Calculated properties

Compound	Case	Method	Remark	Initial-state Zn 1s binding-energy shift (relative to its element's mean in the defect-free film) [eV]	Initial-state Zn 1s binding-energy shift (relative to the same atom without the defect) [eV]
amorphous InGaZnO4 (cooled at 270 K/ps)	Zn atom (neighbours O at 1.97, 1.99 and 2.07 Å; H at 1.63 Å; nearest metal Zn at 2.91 Å; 1.63 Å from the defect) at an O vacancy holding two H (charge +2; as one H on metal and a hydroxyl; the missing O was bonded to 2 In and 2 Zn; nearest metals Zn at 1.7 Å, Zn at 1.9 Å, In at 2.9 Å, In at 3.4 Å and Ga at 3.5 Å)	r2SCAN	not checked against measurements; a learned potential made the glass; includes a lasting rearrangement of the glass; without the cell's charged background, about 0.2 eV higher per unit of positive charge; with the core hole its sign may differ	0.58	0.57